First-principles data

Within HSE06, Ba3Sb2O8 (space group R-3m) is found to have a calculated least direct gap of 4.67 eV, a calculated band gap with spin-orbit coupling of 4.65 eV and a calculated least direct gap with spin-orbit coupling of 4.65 eV.
Within r2SCAN+rVV10, Rb₃Pa₂Se₅Cl₂ (space group I4/mmm) is found to have a mean Bader charge (Rb) of 0.85 e, a mean Bader charge (Pa) of 2.20 e, a mean Bader charge (Se) of -1.09 e and a mean Bader charge (Cl) of -0.76 e.
Ca₃Al₂O₆ (space group I4/mmm) was studied in GW (G0W0 from r2SCAN), where its calculated band gap equals 5.22 eV.
Within r2SCAN+U, rock-salt NiO is found to have a largest spin moment within a sphere of 1.66 μB. In experiments on it, the ordered moment is 2 μB (rock salt, for Ni).